First-principles data

- AlNa$_{2}$BC$_{2}$ (P$\bar{6}$m2): DFT-PBEsol (remark: doubtful) formation energy 0.4 eV/atom